DFT results

With PBE+D3(BJ), we obtain for a 2D sheet of Sb₄SSe₂Te₃ (Cm) (2-layer slab) (remark: doubtful) an electron affinity (EA) of 4.16 eV.